{"compound": "TaSe2", "space_group": "R-3m", "method": "rSCAN", "N(E) within ~0.2 eV of EF [states/eV per atom]": 0.529, "average vF [10⁵ m/s]": 5.070}